Computed values

crystal, space group, theory, compression modulus [GPa]
rhombohedral sodium yttrium selenide (NaYSe2), "R-3m, no. 166", r2SCAN+rVV10, 44